First-principles data

## otherwise clean InN(10-10), reaction CH3* + H* → CH4(g) (recombinative desorption) at two top atoms that face each other across a trough (In-CH3 and N-H), 1.61 nm² cell
transition-state theory on rev-vdW-DF2//r2SCAN+rVV10 results
remark: r2SCAN+rVV10 missed its lab check on barriers
decadic logarithm of the kinetic constant for passing over the barrier, k in s⁻¹, at 400 °C: 2.1
decadic logarithm of the kinetic constant for passing over the barrier, k in s⁻¹, at 550 °C: 4.1
decadic logarithm of the kinetic constant for passing over the barrier, k in s⁻¹, at 700 °C: 5.5

## hydroxylated alpha-Al2O3 (0001) surface with 15.3 bridging OH groups per square nanometre, reaction O-AlMe(OiPr)* + O3 → O-AlMe(OCMe2-OOOH)* (oxidant's insertion; following O-H* + AlMe2(OiPr) → O-AlMe(OiPr)* + CH4; the grafted Al is bonded to one O and one OH of the surface), 1.37 nm² surface cell
transition-state theory on RPBE//r2SCAN+rVV10 results
remark: not checked against measurements; a barrierless path may exist; a higher saddle may lie on the way; a lower path may exist; a spin crossing wasn't calculated; an electron probably moves on adsorption; its electronic state is in doubt; one determinant describes ozone poorly; the surface has already gained unpaired spins
log k (base 10, s⁻¹) referenced to the adsorbed state, T = 100 °C: 8.3
log k (base 10, s⁻¹) referenced to the adsorbed state, T = 200 °C: 9.2
log k (base 10, s⁻¹) referenced to the adsorbed state, T = 300 °C: 9.9
log k (base 10, s⁻¹) referenced to the adsorbed state, T = 400 °C: 10.3

## bare Si(001)-2×1 surface, reaction GeH3Cl(g) → GeH3* + Cl* (dissociative adsorption; the two halves go to facing atoms of two dimer rows) at whichever two nearby dimer atoms give the lowest path (bare Si and bare Si), 2.36 nm² surface cell
transition-state theory on HSE06-D3(BJ)//r2SCAN+rVV10 results
remark: r2SCAN+rVV10 missed its lab check on barriers; a state with two lone dangling bonds may have a lower, spin-polarized form; the saddle may be that of another motion
log k (base 10, s⁻¹) referenced to the adsorbed state, T = 400 °C: 11.1
log k (base 10, s⁻¹) referenced to the adsorbed state, T = 600 °C: 11.3
log k (base 10, s⁻¹) referenced to the adsorbed state, T = 800 °C: 11.4
log k (base 10, s⁻¹) referenced to the adsorbed state, T = 1000 °C: 11.5

## bare Cu(111) surface, reaction NMe2* + H* → HNMe2 (ligand's removal by adsorbed hydrogen; following HNMe2 → NMe2* + H*), 0.88 nm² surface cell
transition-state theory on r2SCAN+rVV10 results
remark: not checked against measurements
log10(k/s⁻¹) from the start of the reaction path at 100 °C: 0.2
log10(k/s⁻¹) from the start of the reaction path at 200 °C: 3.2
log10(k/s⁻¹) from the start of the reaction path at 300 °C: 5.1
log10(k/s⁻¹) from the start of the reaction path at 400 °C: 6.4

## low-cristobalite SiO2(101) carrying 4.9 single (Q³) SiOH groups per 100 Å², reaction O-BMe2* + NH3 → O-BMe(NH2)* + CH4 (co-reactant's ligand exchange; following O-H* + BMe3 → O-BMe2* + CH4; the grafted B is bonded to one O of the surface), 1.63 nm² supercell
transition-state theory on HSE06-D3(BJ)//r2SCAN+rVV10 with a ωB97M-V cluster correction results
remark: r2SCAN+rVV10 missed its lab check on barriers
decadic logarithm of the unimolecular rate constant (s⁻¹) for reaction of the adsorbed complex at 300 °C: -3.1
decadic logarithm of the unimolecular rate constant (s⁻¹) for reaction of the adsorbed complex at 400 °C: -0.9

## F-terminated bixbyite In2O3(111) (3.4 F nm⁻²), ligand transfer F* + SiHCl(CH3)2 → Cl* + SiHF(CH3)2, which hands Cl to a top In atom (originally bonded to 3 O and 3 F), 1.78 nm² surface cell
transition-state theory on HSE06-D3(BJ)//r2SCAN+rVV10 results
remark: r2SCAN+rVV10 missed its lab check on barriers; the reagent may bind far more strongly at the surface's O
common logarithm of the elementary-step rate constant in s⁻¹ at 150 °C, referenced to the adsorbed state: 2.9
common logarithm of the elementary-step rate constant in s⁻¹ at 250 °C, referenced to the adsorbed state: 4.6
common logarithm of the elementary-step rate constant in s⁻¹ at 350 °C, referenced to the adsorbed state: 5.8

## hydroxylated ZrO2(001) of the monoclinic phase, with 7.5 bridging OH groups per nm², reaction O-Ti(NMe2)3* + H2O → O-Ti(NMe2)2(OH)* + HNMe2 (co-reactant's ligand exchange; following O-H* + Ti(NMe2)4 → O-Ti(NMe2)3* + HNMe2; the grafted Ti is bonded to two O and one OH of the surface), 1.07 nm² supercell
transition-state theory on HSE06-D3(BJ)//r2SCAN+rVV10 results
remark: r2SCAN+rVV10 missed its lab check on barriers; a higher saddle may lie on the way; a lower path may exist; the barrier may be largely the molecule's release from another site
decadic logarithm of the unimolecular rate constant (s⁻¹) for reaction of the adsorbed complex at 300 °C: -2.5
decadic logarithm of the unimolecular rate constant (s⁻¹) for reaction of the adsorbed complex at 400 °C: -0.2

## GaP(001)-(2×4) with mixed dimers and no other adsorbates, reaction AsH2C(CH3)3(g) + CH3* → AsHC(CH3)3* + CH4(g) (exchange with a surface group; the molecule's H atom bonds to the surface group's C atom, and the rest of the molecule stays on the surface) at a surface Ga atom, with H bonded to a neighboring P, cell area 2.36 nm²
transition-state theory on rev-vdW-DF2//r2SCAN+rVV10 results
remark: not checked against measurements; the barrier may be largely the molecule's release from another site
decadic logarithm of the unimolecular rate constant (s⁻¹) for reaction of the adsorbed complex at 400 °C: -0.5
decadic logarithm of the unimolecular rate constant (s⁻¹) for reaction of the adsorbed complex at 550 °C: 1.8
decadic logarithm of the unimolecular rate constant (s⁻¹) for reaction of the adsorbed complex at 700 °C: 3.4

## bare Pt(111) surface, reaction OMe* → O* + CH3* (ligand's decomposition on a metal; following MeOH → OMe* + H), 1.07 nm² surface cell
transition-state theory on r2SCAN+rVV10 results
remark: not checked against measurements; its electronic state is in doubt
decadic logarithm of the kinetic constant for passing over the barrier, k in s⁻¹, at 100 °C: -5.9
decadic logarithm of the kinetic constant for passing over the barrier, k in s⁻¹, at 200 °C: -1.9
decadic logarithm of the kinetic constant for passing over the barrier, k in s⁻¹, at 300 °C: 0.7
decadic logarithm of the kinetic constant for passing over the barrier, k in s⁻¹, at 400 °C: 2.6

## bare W(110) surface, reaction AlMe* → Al* + Me* (further dissociation; following AlMe3 → AlMe2* + Me* and then AlMe2* → AlMe* + Me*; the grafted Al is bonded to four W of the surface), 1.13 nm² surface cell
transition-state theory on rev-vdW-DF2//r2SCAN+rVV10 results
remark: not checked against measurements
decadic logarithm of the kinetic constant for passing over the barrier, k in s⁻¹, at 100 °C: 2.2
decadic logarithm of the kinetic constant for passing over the barrier, k in s⁻¹, at 200 °C: 4.0
decadic logarithm of the kinetic constant for passing over the barrier, k in s⁻¹, at 300 °C: 5.3
decadic logarithm of the kinetic constant for passing over the barrier, k in s⁻¹, at 400 °C: 6.1

## clean Si(001)-(2×1) surface with one As substituted just below the reaction site, reaction SiH2Cl2(g) → SiHCl2* + H* (dissociative adsorption) at the two atoms of one dimer (bare Si and bare Si), 2.36 nm² surface cell
transition-state theory on r2SCAN+rVV10 results
remark: this method missed its lab check on barriers
log k (base 10, s⁻¹) referenced to the adsorbed state, T = 400 °C: 9.3
log k (base 10, s⁻¹) referenced to the adsorbed state, T = 600 °C: 9.9

## mixed OH- and H-terminated Ge(100)-(2×1), one of each on every dimer, OH all on one side of the dimer row, reaction O-H* + SiCl4 → O-SiCl3* + HCl (first ligand exchange), 1.28 nm² surface cell
transition-state theory on rev-vdW-DF2//r2SCAN+rVV10 results
remark: r2SCAN+rVV10 missed its lab check on barriers
log k (base 10, s⁻¹) referenced to the adsorbed state, T = 300 °C: 9.6
log k (base 10, s⁻¹) referenced to the adsorbed state, T = 400 °C: 10.1

## hydroxylated hexagonal La2O3(0001), with 10.0 OH per nm², reaction O-H* + AlMe3 → O-AlMe2* + CH4 (first ligand exchange), 1.20 nm² cell
transition-state theory on r2SCAN+rVV10 results
remark: this method missed its lab check on barriers
log k (base 10, s⁻¹) referenced to the adsorbed state, T = 100 °C: 3.3
log k (base 10, s⁻¹) referenced to the adsorbed state, T = 200 °C: 5.2
log k (base 10, s⁻¹) referenced to the adsorbed state, T = 300 °C: 6.5
log k (base 10, s⁻¹) referenced to the adsorbed state, T = 400 °C: 7.3

## β-Si3N4(0001) with 6.0 OH and 6.0 NH per nm², etch step (*N)2SiF2 + HF(g) + NH3(g) → (*N)SiF3 + *NH + NH3(g) (HF breaking the Si-N back bond, with NH3 as the proton's relay; once the site has reacted with 1 HF; the site also has a dative bond to *NH2), 1.50 nm² cell
transition-state theory on r2SCAN+rVV10 results
remark: this method missed its lab check on barriers; a higher saddle may lie on the way; a lower path may exist; a proton is already shared or passed in the adsorbed state; the saddle covers only a later part of the step; the surface is metastable, as it has a lower form
decadic logarithm of the barrier-crossing rate constant in s⁻¹ from the adsorbed state at 25 °C: -16.9

## zinc-blende ZnS(110) with 2/3 ML molecular H2S and 1/3 ML dissociated H2S (SH + H), ML counted per top Zn, reaction S-H* + InMe3 → S-InMe2* + CH4 (first ligand exchange), 1.22 nm² surface cell
transition-state theory on HSE06-D3(BJ)//r2SCAN+rVV10 results
remark: r2SCAN+rVV10 missed its lab check on barriers
log k (base 10, s⁻¹) referenced to the adsorbed state, T = 100 °C: 9.7
log k (base 10, s⁻¹) referenced to the adsorbed state, T = 200 °C: 10.3
log k (base 10, s⁻¹) referenced to the adsorbed state, T = 300 °C: 10.8
log k (base 10, s⁻¹) referenced to the adsorbed state, T = 400 °C: 11.1

## amorphous HfO2 surface with an F coverage of 6.7 nm⁻², ligand transfer F* + SiCl(CH3)3 → Cl* + SiF(CH3)3, which hands Cl to a top Hf atom (originally bonded to 5 F and 1 O), 1.19 nm² surface cell
transition-state theory on rev-vdW-DF2//r2SCAN+rVV10 results
remark: r2SCAN+rVV10 missed its lab check on barriers; one patch of a glass that a learned potential made; the barrier may be largely the molecule's release from another site; the surface is metastable, as it has a lower form
common logarithm of the elementary-step rate constant in s⁻¹ at 150 °C, referenced to the adsorbed state: 0.7
common logarithm of the elementary-step rate constant in s⁻¹ at 250 °C, referenced to the adsorbed state: 2.9
common logarithm of the elementary-step rate constant in s⁻¹ at 350 °C, referenced to the adsorbed state: 4.4